r2SCAN with spin-orbit coupling in second variation run on BaFeO3 (R3m) finished: magnetocrystalline anisotropy constant K (r2SCAN) = 0.10 MJ/m³, MCA energy per magnetic site at the r²SCAN level = 0.041 meV, orbital magnetic moment of the most magnetic atom (r2SCAN) = 0.016 μB
r2SCAN+rVV10 run on KSbS3 (Amm2) finished: net magnetic moment μ = 0.00 Bohr magnetons per atom
r2SCAN run on LaFe2Si2 (I4/mmm) finished: volume per atom = 17.1 Å³ per atom
r2SCAN+rVV10 run on PdTl2Br5Cl (I4mm) finished: volume per atom = 28.5 Å³ per atom